* Ge8SSe3Te4 [Pm], neutral Te vacancy (site 1 of 4), 32-atom cell, from the pure elements: rVV10 formation energy E_f 1.93 eV